Simulation summary

Calculations on the reaction Ir(C2H4)2Cp(g) + 37/2 O3(g) → Ir(s) + C2H4(g) + 7 CO2(g) + 37/2 O2(g) + 9/2 H2O(g) with RPBE//rev-vdW-DF2 (remark: this method missed its lab check, putting depositions too far uphill) yield a reaction energy (electronic) of -66.19 eV, a Gibbs free energy change at 200 °C for gaseous reactants and products each at 1 bar of -73.83 eV, a Gibbs free energy change at 300 °C for gaseous reactants and products each at 1 bar of -75.49 eV and a Gibbs free energy change at 400 °C for gaseous reactants and products each at 1 bar of -77.11 eV.
Calculations on the reaction MoF5(g) → 1/6 Mo(s) + 5/6 MoF6(g) with optB88-vdW//rev-vdW-DF2 (remark: this method missed its lab check, putting depositions too far uphill) yield a reaction energy (electronic) of -0.53 eV, a Gibbs free energy change at 200 °C for gaseous reactants and products each at 1 bar of -0.16 eV, a Gibbs free energy change at 300 °C for gaseous reactants and products each at 1 bar of -0.09 eV and a Gibbs free energy change at 400 °C for gaseous reactants and products each at 1 bar of -0.02 eV.
Calculations on the reaction 1/2 [RuF5]2(g) + 5/4 SiH4(g) → Ru(s) + 5/4 SiF4(g) + 5/2 H2(g) with r2SCAN+rVV10//rev-vdW-DF2 (remark: this method missed its lab check, putting depositions too far uphill) yield a reaction energy (electronic) of -9.88 eV, a Gibbs free energy change at 200 °C for gaseous reactants and products each at 1 bar of -11.00 eV, a Gibbs free energy change at 300 °C for gaseous reactants and products each at 1 bar of -11.21 eV and a Gibbs free energy change at 400 °C for gaseous reactants and products each at 1 bar of -11.43 eV.
Calculations on the reaction Rh(CH2CHCH2)(CO)2(g) → Rh(s) + 1/2 CH3CHCH2(g) + 1/2 CH2CCH2(g) + 2 CO(g) with optB88-vdW//rev-vdW-DF2 (remark: this method missed its lab check, putting depositions too far uphill) yield a reaction energy (electronic) of 1.54 eV, a Gibbs free energy change at 200 °C for gaseous reactants and products each at 1 bar of 0.06 eV, a Gibbs free energy change at 300 °C for gaseous reactants and products each at 1 bar of -0.23 eV and a Gibbs free energy change at 400 °C for gaseous reactants and products each at 1 bar of -0.50 eV.
Calculations on the reaction Ru(acac)3(g) + 4 SiH2I2(g) → RuSi(s) + SiI4(g) + 3 CH3CHO(g) + 2 CH3CCH(g) + 2 SiI2(g) + 3 CO(g) + 9/2 H2(g) (acac: acetylacetonate) with RPBE//rev-vdW-DF2 (remark: this method missed its lab check, putting depositions too far uphill) yield a reaction energy (electronic) of 7.55 eV, a Gibbs free energy change at 200 °C for gaseous reactants and products each at 1 bar of -1.03 eV, a Gibbs free energy change at 300 °C for gaseous reactants and products each at 1 bar of -2.61 eV and a Gibbs free energy change at 400 °C for gaseous reactants and products each at 1 bar of -4.19 eV.
With rev-vdW-DF2, we obtain for the reaction 1/2 [NiCl2]2(g) + 1/3 SiH3CH3(g) → Ni(s) + 1/3 SiCl3CH3(g) + HCl(g) (remark: this method missed its lab check, putting depositions too far uphill) a reaction energy (electronic) of -1.76 eV, a Gibbs free energy change at 200 °C for gaseous reactants and products each at 1 bar of -1.87 eV, a Gibbs free energy change at 300 °C for gaseous reactants and products each at 1 bar of -1.89 eV and a Gibbs free energy change at 400 °C for gaseous reactants and products each at 1 bar of -1.91 eV.
Calculations on the reaction Ni(CH2CHCH2)Cp(g) + Si2H6(g) → NiSi2(s) + 4 C2H2(g) + 4 H2(g) with rev-vdW-DF2 (remark: this method missed its lab check, putting depositions too far uphill) yield a reaction energy (electronic) of 6.66 eV, a Gibbs free energy change at 200 °C for gaseous reactants and products each at 1 bar of 2.17 eV, a Gibbs free energy change at 300 °C for gaseous reactants and products each at 1 bar of 1.36 eV and a Gibbs free energy change at 400 °C for gaseous reactants and products each at 1 bar of 0.54 eV.
With RPBE//rev-vdW-DF2, we obtain for the reaction 2 Al3Ti(s) + Al(CH3)2Cl(g) → 1/3 AlCl3(s) + 2 TiC(s) + 20/3 Al(s) + 3 H2(g) (remark: this method missed its lab check, putting depositions too far uphill) a reaction energy (electronic) of 1.24 eV, a Gibbs free energy change at 200 °C for gaseous reactants and products each at 1 bar of -0.05 eV, a Gibbs free energy change at 300 °C for gaseous reactants and products each at 1 bar of -0.20 eV and a Gibbs free energy change at 400 °C for gaseous reactants and products each at 1 bar of -0.37 eV.
With optB88-vdW//rev-vdW-DF2, we obtain for the reaction 69/4 Mo3Si(s) + Mo(C6H6)2(g) → 23/4 Mo5Si3(s) + 12 Mo2C(s) + 6 H2(g) (remark: this method missed its lab check, putting depositions too far uphill) a reaction energy (electronic) of -4.67 eV, a Gibbs free energy change at 200 °C for gaseous reactants and products each at 1 bar of -9.25 eV, a Gibbs free energy change at 300 °C for gaseous reactants and products each at 1 bar of -9.89 eV and a Gibbs free energy change at 400 °C for gaseous reactants and products each at 1 bar of -10.55 eV.
With RPBE//rev-vdW-DF2, we obtain for the reaction Ni(iPr-dad)2(g) + SiCl4(g) + 2 H2(g) → NiSi(s) + 2 CH3C(CH2)NH2(g) + 2 CH2CNH(g) + 3 C2H4(g) + 4 HCl(g) (iPr-dad: 1,4-diisopropyl-1,4-diazabutadiene) (remark: this method missed its lab check, putting depositions too far uphill) a reaction energy (electronic) of 5.74 eV, a Gibbs free energy change at 200 °C for gaseous reactants and products each at 1 bar of -0.81 eV, a Gibbs free energy change at 300 °C for gaseous reactants and products each at 1 bar of -2.06 eV and a Gibbs free energy change at 400 °C for gaseous reactants and products each at 1 bar of -3.29 eV.
Calculations on the net deposition reaction TiBr4 (g) + 3⁄2 Si2H6 (g) -> TiSi (s) + 2 SiBr2 (g) + 9⁄2 H2 (g) with rev-vdW-DF2 (remark: this method missed its lab check, putting depositions too far uphill) yield a reaction energy (electronic) of 2.52 eV, a Gibbs free energy change at 200 °C for gaseous reactants and products each at 1 bar of 0.04 eV, a Gibbs free energy change at 300 °C for gaseous reactants and products each at 1 bar of -0.42 eV and a Gibbs free energy change at 400 °C for gaseous reactants and products each at 1 bar of -0.89 eV.
Calculations on the gas-to-solid reaction forming one NbSi2(s) from NbCl5(g) and 13/2 SiH2I2(g), with 5/4 SiCl4(g), 13/4 SiI4(g) and 13/2 H2(g) as by-products with rev-vdW-DF2 (remark: this method missed its lab check, putting depositions too far uphill) yield a reaction energy (electronic) of -2.43 eV, a Gibbs free energy change at 200 °C for gaseous reactants and products each at 1 bar of -3.62 eV, a Gibbs free energy change at 300 °C for gaseous reactants and products each at 1 bar of -3.83 eV and a Gibbs free energy change at 400 °C for gaseous reactants and products each at 1 bar of -4.05 eV.
With optB88-vdW//rev-vdW-DF2, we obtain for the reaction 2 RuCp2(g) + 9 SiH2Cl2(g) → Ru2Si3(s) + 4 CpH(g) + 6 SiHCl3(g) + 4 H2(g) (remark: this method missed its lab check, putting depositions too far uphill) a reaction energy (electronic) of -3.34 eV, a Gibbs free energy change at 200 °C for gaseous reactants and products each at 1 bar of -4.92 eV, a Gibbs free energy change at 300 °C for gaseous reactants and products each at 1 bar of -5.25 eV and a Gibbs free energy change at 400 °C for gaseous reactants and products each at 1 bar of -5.58 eV.
With rev-vdW-DF2, we obtain for the gas-to-solid reaction forming one MoSi2(s) from MoF6(g) and 7/2 SiH3Cl(g), with 3/2 SiF4(g), 7/2 H2(g) and 7/2 HCl(g) as by-products (remark: this method missed its lab check, putting depositions too far uphill) a reaction energy (electronic) of -5.46 eV, a Gibbs free energy change at 200 °C for gaseous reactants and products each at 1 bar of -7.56 eV, a Gibbs free energy change at 300 °C for gaseous reactants and products each at 1 bar of -7.96 eV and a Gibbs free energy change at 400 °C for gaseous reactants and products each at 1 bar of -8.37 eV.
With r2SCAN+rVV10//rev-vdW-DF2, we obtain for the reaction 10/3 RuAl(s) + [RuF5]2(g) → 10/3 AlF3(s) + 16/3 Ru(s) (remark: this method missed its lab check, putting depositions too far uphill) a reaction energy (electronic) of -25.30 eV, a Gibbs free energy change at 200 °C for gaseous reactants and products each at 1 bar of -23.71 eV, a Gibbs free energy change at 300 °C for gaseous reactants and products each at 1 bar of -23.40 eV and a Gibbs free energy change at 400 °C for gaseous reactants and products each at 1 bar of -23.09 eV.
Calculations on the reaction Ti(CH3CH(CH3)O)4(g) + 3 Al(C2H5)3(g) → Al3Ti(s) + 4 CH3C(CH3)O(g) + 9 C2H4(g) + 13/2 H2(g) with RPBE//rev-vdW-DF2 (remark: this method missed its lab check, putting depositions too far uphill) yield a reaction energy (electronic) of 11.34 eV, a Gibbs free energy change at 200 °C for gaseous reactants and products each at 1 bar of -0.67 eV, a Gibbs free energy change at 300 °C for gaseous reactants and products each at 1 bar of -2.77 eV and a Gibbs free energy change at 400 °C for gaseous reactants and products each at 1 bar of -4.85 eV.